amorphous phase of InGaZnO4 (270 K/ps quench), O atom (neighbours Ga at 2.06 Å (which has 5 O), Zn at 2.12 Å (4 O), In at 2.22 Å (5 O), In at 2.41 Å (4 O), In at 2.55 Å (5 O); 5.05 Å from the defect) at an O vacancy holding one H (charge 0; as H on metal; the missing O was bonded to 1 In, 1 Ga and 1 Zn; nearest metals Zn at 1.4 Å, Ga at 2.0 Å, In at 3.0 Å, In at 3.2 Å and Ga at 3.3 Å) | LAK on r²SCAN geometries (remark: a learned potential made the glass; it may ionize in a larger cell; this form is never the stable one in HSE06) | integrated s spin density within the atom's PAW sphere: 0.010 electrons | p-orbital spin population in the atom's PAW sphere: 0.083 electrons